When the (010) surface of monoclinic BiSbSe3 [Cc] (7.5 Å thick film) is calculated with DFT-PBEsol, the CBM depth below vacuum is 4.1 eV.
We ran DFT-PBEsol on the (100) surface of orthorhombic ordered In0.5Ga0.5Sb [Pmn21] (6.7 Å thick film) and found that its average nearest-neighbor distance is 2.685 angstrom, its slab thickness between the outermost nuclei is 5.103 angstrom and its shortest interatomic distance is 2.615 angstrom.
We ran PBE+D3(BJ) on monoclinic molybdenum tungsten sulfide MoW2S6 [Cm] (remark: doubtful) and found that its static k value is 12.
We ran PBE+D3(BJ) on an ultrathin sheet of monoclinic As2Sb2Se3Te3 [Cm] (1 monolayer) (remark: doubtful) and found that its valence band maximum below the vacuum level is 4.6 eV.
When trigonal Br9Cs3P2 [P-3m1] is calculated with DFT-PBEsol, the average volume per atom is 32 A^3/atom.
When orthorhombic Cu3S2Se2Ta [Cmm2] is calculated with PET-OMAD-S+D3(BJ) (machine-learned potential), the average volume per atom is 20 A^3/atom.
When a neutral carbon monovacancy (site 1 of 3) in trigonal C3GeSi8 [P3m1] (cell size N_atoms = 36) is calculated with PBE+D3(BJ), the density of electronic states g(E) within roughly 0.4 eV on either side of the Fermi level is 0.203 states/eV per atom.
When trigonal CNNb2 [P3m1] is calculated with DFT-PBEsol, the average volume per atom is 13 A^3/atom.
When Zr substituting for Nb in L12 NbCo3 [Pm-3m] (1 in 8) is calculated with PET-OMAD-S (machine-learned potential), the energy of substitution is 0.0 eV.
We ran DFT (LDA) on Sb substituting for Se (site 5 of 7) in Hf4SSe7 [P1] (1 in 14) (remark: doubtful) and found that its net μ_spin per cell is 0.444 μ_B and its maximum site-projected spin moment is 0.180 μ_B.
We ran DFT (LDA) on the (001) surface of karrooite (magnesium dititanate) (5.1 Å thick film) and found that its valence band maximum below the vacuum level is 6.3 eV.
We ran DFT-PBE on a neutral silicon monovacancy (next to 2 Ni, 2 Ru and 6 Si) in orthorhombic ruthenium nickel silicide RuNi3Si8 [Cmmm] (cell size N_atoms = 24) and found that its density of electronic states g(E) within roughly 0.4 eV on either side of the Fermi level is 0.302 states/eV per atom.
We ran DFT (LDA) on Ag substituting for Pb (site 2 of 2) in Pb4CdSnTe6 [P-3m1] (1 in 12) and found that its calculated largest gap near EF is 0.551 eV and its calculated E_LUMO − E_HOMO is 0.000 eV.
We ran DFT-PBEsol on rhombohedral cadmium magnesium oxide CdMg2O3 [R3] and found that its conduction-band effective mass is 0.26 m_e.
We ran DFT-PBEsol on the (11-20) surface of hexagonal zinc telluride [P63mc] (6.4 Å thick film) and found that its valence band maximum below the vacuum level is 5.5 eV. In the lab, ZnTe (F-43m) shows an ionisation energy of 5.79 eV.
We ran DFT (LDA) on corundum V2O3 [R-3c] and found that its calculated band gap Eg is 0.0 eV. When V2O3 (phase not stated) is measured, the band gap is 0.6 eV (approximate, insulating phase below about 150 K).